Simulation summary

crystal, system, method, remark, result
fcc Rh Σ11 (113)[1-10] symmetric tilt grain boundary containing S solute, areal solute density 1/0.84 nm⁻², PBEsol, the same calculation in r2SCAN missed its lab check, "minimum segregation energy over all sites, relative to a substitutional site in bulk Rh (negative if bound) -0.68 eV"
Mo at the Rh(111)/TiN(111) coincidence interface with Ti-terminated TiN, "on the most open Rh position, 1 solute per 1.00 nm², 16:13 surface-cell ratio, 13.9° in-plane rotation, TiN under -0.4% and -0.4% strain", r2SCAN, "not checked against measurements; an idealized interface, with no sites tried inside the TiN", energy of the segregated solute minus that of the solute on a substitutional site in bulk Rh 1.21 eV
molybdenum at the coincidence-lattice interface of rhodium (111) with the (0001) face of β-phase Si3N4, "solute coverage 1 atom per 1.56 nm², 25:3 coincidence cell, 30° rotation, Si3N4 strained 2% and 2%", RPBE, "not checked against measurements; an idealized interface, with no sites tried inside the Si3N4", "minimum segregation energy over all sites, relative to a substitutional site in bulk Rh (negative if bound) -0.23 eV"
interfacial F in the Rh(111)/bcc-Ta(110) coincidence-lattice supercell, "one impurity atom per 0.75 nm², near-coincidence match of 6:5 surface cells, in-plane rotation 19.5°, misfit accommodated by straining the tantalum -0.4% and -2.4%", r2SCAN, "not checked against measurements; an idealized interface, with no sites tried inside the Ta", "minimum segregation energy over all sites, relative to a substitutional site in bulk Rh (negative if bound) -2.45 eV"
Si at the coincidence interface of Rh(111) with Si-terminated 3C-SiC(111), "solute coverage 1 atom per 0.75 nm², 4:3 coincidence cell, 30° rotation, SiC strained 0.7% and 0.7%", r2SCAN, "not checked against measurements; an idealized interface, with no sites tried inside the SiC", "minimum segregation energy over all sites, relative to a substitutional site in bulk Rh (negative if bound) -0.12 eV"